When the band of the Ga-O stretch of O bonded to Ga and Hf (the higher in wavenumber of 2 such; one mode per cell) at the reacting site after the step Hf-O-H* + GaMe3 → Hf-O-GaMe2* + CH4 (earlier: HfCl4 binds at O-H and loses Cl as HCl, then H2O replaces the grafted group's Cl with OH, releasing HCl (three times)) on (101)-oriented alpha-cristobalite SiO2 with 4.9 Q3 Si-OH surface sites per nm² (slab model with a cell area of 1.6 nm²) is calculated with rev-vdW-DF2 (remark: such values missed their lab check in r2SCAN+rVV10; the product may have lower forms), the harmonic vibrational frequency is 548 1/cm.